First-principles data

Q: What does harmonic transition-state theory on rev-vdW-DF2 give for scission of surface-bound CNH$_2$ into surface-bound NH$_2$ and a carbon adatom on Rh(111) (remark: this method missed its lab check on barriers)?
A: The log10 of the forward rate constant in s⁻¹ at 200 °C is -6.4, the log10 of the forward rate constant in s⁻¹ at 300 °C is -3.2, the log10 of the forward rate constant in s⁻¹ at 400 °C is -0.9 and the log10 of the reverse rate constant in s⁻¹ at 300 °C, per site at unit coverages is 0.9.

Q: What does harmonic transition-state theory on RPBE//rev-vdW-DF2 give for the reaction CCHCH$_2$CCCHCHC* + O* → CCHCHCCCH$_2$CC* + OH* on the Ir(211) surface?
A: The log10 of the forward rate coefficient in s⁻¹ per surface site at 200 °C, for unit coverages of the reactants is -7.5, the log10 of the forward rate coefficient in s⁻¹ per surface site at 300 °C, for unit coverages of the reactants is -3.9, the log10 of the forward rate coefficient in s⁻¹ per surface site at 400 °C, for unit coverages of the reactants is -1.4 and the log10 of the reverse rate constant in s⁻¹ at 300 °C, per site at unit coverages is -7.4.